Calculated properties

Compound  Symmetry  Case  Theory  Remark  Result
NaYMgWO6  P2_1, monoclinic  -  DFT-r2SCAN  -  computed least direct gap 4.05 eV
SrNi5(101)  Pnma, orthorhombic  -  DFT-r2SCAN  -  work function 3.0 eV
Ti4O3N2  Immm, orthorhombic  -  DFT-r2SCAN  -  volume 10 Å³ per atom
La3O4F  R-3m, rhombohedral  -  DFT-r2SCAN  -  computed band gap 4.3 eV
Zn3N2 (zinc nitride)  R-3m, rhombohedral  -  DFT-r2SCAN  -  volume 13 Å³ per atom
Re3HSe4(110)  C2/m, monoclinic  -  r2SCAN+rVV10  may be polar  surface energy 0.4 J/m²
Y4TiSb5  R-3m, rhombohedral  -  r2SCAN+rVV10  -  density 6.05 g/cm³; energy above competing phases 53 meV/atom; cohesive energy 4.81 eV/atom; states at Fermi level 0.19 per eV per atom
Mn2HgCd  I4/mmm, tetragonal  -  DFT-r2SCAN  -  largest atomic moment 4.20 μB; magnetisation 0.00 T; size of the spin polarisation at Fermi level 0.00 %; lead of parallel spins over the best other order -24 meV per magnetic atom
La2Rh3C2  P2/m, monoclinic  -  DFT-r2SCAN  -  density 8.09 g/cm³; energy above competing phases 151 meV/atom; cohesive energy 6.05 eV/atom; states at Fermi level 0.37 per eV per atom
TiNbAs2  P2_1/m, monoclinic  -  DFT-r2SCAN  -  density 6.73 g/cm³; energy above competing phases 69 meV/atom; cohesive energy 5.07 eV/atom; states at Fermi level 0.34 per eV per atom
Mn2GeWO6  P-1, triclinic  -  DFT-HSE06  -  computed least direct gap 1.55 eV; density 7.02 g/cm³; energy above competing phases 139 meV/atom
V5Tc5O24  C2  -  DFT-HSE06  -  net moment 0.0 μB per atom
AlTi3O6  P2/c, monoclinic  -  DFT-r2SCAN  -  shear modulus 105 GPa; Young's modulus 273 GPa
MgRu2O6  P42/mnm  (110) surface  DFT-r2SCAN  -  surface energy 1.1 J/m²
Ni2Pd3  I4/mmm, tetragonal  -  DFT-r2SCAN  -  density 10.86 g/cm³; energy above competing phases 27 meV/atom; cohesive energy 4.31 eV/atom; states at Fermi level 1.07 per eV per atom
GdB2C  R-3m, rhombohedral  -  DFT-r2SCAN  -  density 6.85 g/cm³; energy above competing phases 24 meV/atom; cohesive energy 6.53 eV/atom; states at Fermi level 0.23 per eV per atom
Mn2Ni3Ga  P6_3/mmc, hexagonal  -  DFT-r2SCAN  -  shear modulus 74 GPa; Young's modulus 191 GPa
SrHf2O5  Immm  -  DFT-r2SCAN  -  net moment 0.0 μB per atom
Ti2Zn3Sn  Cmcm, orthorhombic  -  DFT-r2SCAN  -  energy of formation -0.3 eV per atom
KBa4B3N6  Im-3m  -  DFT-HSE06  -  computed band gap 3.1 eV
Al2Si2O5(OH)4  Cc, monoclinic  -  DFT-HSE06  -  computed band gap 7.1 eV
GdIn3O6  Pca2_1, orthorhombic  -  DFT-r2SCAN  -  computed least direct gap 2.34 eV
Cd3O2(TeO3)  P-1, triclinic  -  r2SCAN+rVV10  -  volume 14 Å³ per atom
Li2Ba4MgIrO6F6  I4/mmm, tetragonal  -  r2SCAN+rVV10  -  bulk modulus 103 GPa